Computed values

| crystal | space group | system | functional | remark | result |
|---|---|---|---|---|---|
| scheelite zirconium germanate(001) slab | - | d_slab = 5.3 Å | PBE+rVV10L | - | E_vac − E_CBM 3.8 eV |
| β-brass (CuZn) | Pm-3m | (110) slab, d_slab = 18.8 Å | GGA-PBE | - | specific surface energy 1.1 J/m² |
| Zn3HgTe4 | P-43m | - | MACE-MPA-0 (machine-learned potential) | - | θ_D from the mean sound velocity 181.4 K |
| WMo3Se6Te2 | P3m1 | - | PBE+D3(BJ) | - | cell length a 3.327 angstrom; length of lattice vector c 25.95 angstrom |
| In2SeS | R3m | sheet, 4 layers | PBE+D3(BJ) | doubtful | E_vac − E_CBM 4.6 eV |
| C15 ZrMo2 | Fd-3m | neutral Zr vacancy, 24-atom cell | GGA-PBE | - | mean radial displacement of the defect's first coordination shell (positive outward) -0.013 angstrom; maximum change in position of a host atom 0.025 angstrom |
| scheelite-type yttrium orthovanadate(001) slab | I41/a | d_slab = 11.1 Å | GGA-PBEsol | - | ionization potential (IP) 7.3 eV |
| Zr4CN | Cmmm | - | GGA-PBE | - | DOS within ~0.4 eV of E_F 0.592 states/eV per atom |
| sodium hydrosulfide (NaHS) | P21/m | (100) slab, d_slab = 11.3 Å | DFT-LDA | - | calculated bandgap 3.0 eV |
| RuNiAl3 | I4mm | neutral point defect V_Al (next to 2 Al, 4 Ni and 4 Ru), vs. pure elements, 25 atoms/cell | r²SCAN | doubtful: it includes the strain energy of another functional's geometry | E_form 3.4 eV |
| NbW3S8 | Cm | - | PBE+D3(BJ) | - | mean interlayer spacing ⟨d⟩ 5.915 angstrom |
| WSSe | P-3m1 | two-dimensional crystal, 2-layer | r²SCAN+rVV10 | - | ionization potential (IP) 4.7 eV |